DFT results

| Compound | Symmetry | Theory | Remark | Highest optical phonon frequency at Γ [cm⁻¹] |
|---|---|---|---|---|
| AlNbO4 | P2/c | PET-OMAD-S (machine-learned potential) | without LO-TO splitting | 821 |